PBEsol gives neutral H in an interstitial position in triclinic Pb₃CdSSe₃ (P1) (32-atom supercell, referenced to the pure elements) a formation enthalpy of 1.08 eV. MACE-MPA-0 (machine-learned potential) gives a neutral Zn interstitial in SrZnSbF (P4/nmm) (32-atom cell, from the pure elements) a formation enthalpy of 1.83 eV. HSE06 gives a neutral vacancy on the Ag sublattice in orthorhombic AgSn₅ intermetallic (Fmmm) (Ag-rich limit, 24-atom supercell) (remark: doubtful: it includes the strain energy of another functional's geometry) a formation enthalpy of 0.03 eV. r2SCAN gives a neutral Ga-on-Sb antisite defect (next to 2 Al and 2 Ga) in orthorhombic ordered Ga₀.₇₅Al₀.₂₅Sb (C222₁) (32-atom supercell, referenced to the pure elements) a formation enthalpy of 1.76 eV. PBEsol predicts that a neutral vacancy on the Ta sublattice in monoclinic TaNbO₅ (tantalum niobium oxide) (Pm) (28-atom supercell, referenced to the pure elements) has a formation enthalpy of 17.36 eV. PET-OMat-S (machine-learned potential) gives a neutral Hf-on-Sc antisite defect in monoclinic ScHf₂ZrN₄ (scandium hafnium zirconium nitride) (P2/m) (32-atom supercell, referenced to the pure elements) a formation enthalpy of 0.63 eV. PET-OMAD-S (machine-learned potential) predicts that a neutral vacancy on the Ge sublattice (next to 2 S, 3 Se and 1 Te) in triclinic Ge₃SSeTe (P1) (36-atom supercell, referenced to the pure elements) has a formation enthalpy of 0.11 eV. PET-OMAD-S+D3(BJ) (machine-learned potential) gives a neutral C vacancy (site 3 of 8) in HfSiC2 (P3m1) (48-atom cell, from the pure elements) a formation enthalpy of 2.24 eV. MACE-MPA-0 (machine-learned potential) gives a neutral Hf-on-Ti antisite defect (site 2 of 2) in triclinic HfTi₂N₃ (hafnium titanium nitride) (P-1) (24-atom supercell, referenced to the pure elements) a formation enthalpy of 0.06 eV. PBEsol gives a neutral Si vacancy (site 4 of 4) in SnSi2 (P2/m) (24-atom cell, Si-rich) (remark: doubtful) a formation enthalpy of 1.05 eV. PET-MAD-S 1.6 (machine-learned potential) gives a neutral vacancy on the Si sublattice (site 2 of 4) in tetragonal CaY₃Si₈ (calcium yttrium silicide) (P-4m2) (48-atom supercell, referenced to the pure elements) a formation enthalpy of -0.28 eV. HSE06 gives a neutral Se-on-Sc antisite (next to 4 As and 2 Se) in Sc2AsSe (P4/mmm) (32-atom cell, from the pure elements) (remark: doubtful: it includes the strain energy of another functional's geometry) a formation enthalpy of 5.70 eV. PET-OMat-S (machine-learned potential) gives a neutral Se vacancy in LiZn2GaSe4 (I-42m) (40-atom cell, from the pure elements) a formation enthalpy of 2.84 eV. PET-OMat-S (machine-learned potential) predicts that a neutral vacancy on the As sublattice in tetragonal AlB₄N₄As (I-4m2) (50-atom supercell, referenced to the pure elements) has a formation enthalpy of -4.53 eV. PET-OMAD-S (machine-learned potential) predicts that a neutral vacancy on the Pt sublattice in orthorhombic ZrPtGa₂ intermetallic (Pnma) (32-atom supercell, referenced to the pure elements) has a formation enthalpy of 2.47 eV. PBEsol predicts that a neutral vacancy on the Pd sublattice in hexagonal Co₄PdNi intermetallic (P-6m2) (54-atom supercell, referenced to the pure elements) has a formation enthalpy of 0.94 eV. r2SCAN+rVV10 predicts that a neutral Si vacancy (site 1 of 7) in SiGe (P1) (28-atom cell, Ge-rich) (remark: doubtful: it includes the strain energy of another functional's geometry) has a formation enthalpy of 3.17 eV. r2SCAN predicts that a neutral vacancy on the Sn sublattice (site 1 of 5) in triclinic ordered Sn₀.₃₁₂₅Ge₀.₆₈₇₅ (P1) (Ge-rich limit, 48-atom supercell) has a formation enthalpy of 0.61 eV. r2SCAN+rVV10 gives a neutral H interstitial in Ni6InSb (P-6m2) (24-atom cell, from the pure elements) a formation enthalpy of -0.29 eV. HSE06 gives a neutral vacancy on the Sc sublattice (next to 11 Sc and 1 Ta) in tetragonal Sc₈Ta intermetallic (I4/mmm) (Ta-rich limit, 27-atom supercell) (remark: doubtful: it includes the strain energy of another functional's geometry) a formation enthalpy of 1.96 eV. PBEsol predicts that a neutral Pd vacancy (7-fold site) in CaPd3Ge2 (P63/mmc) (36-atom cell, from the pure elements) has a formation enthalpy of 1.34 eV. HSE06 gives neutral H in an interstitial position in rhombohedral AcZnPO (R-3m) (32-atom supercell, referenced to the pure elements) (remark: doubtful: it includes the strain energy of another functional's geometry) a formation enthalpy of 1.95 eV. rSCAN predicts that a neutral Zn-on-Hf antisite in YHf2Zn6 (P6/mmm) (27-atom cell, from the pure elements) (remark: doubtful: it includes the strain energy of another functional's geometry) has a formation enthalpy of 1.46 eV. PET-OMat-S (machine-learned potential) gives a neutral vacancy on the In sublattice (next to 4 P) in monoclinic In₃Al₂NP₄ (Cm) (30-atom supercell, referenced to the pure elements) a formation enthalpy of 3.57 eV.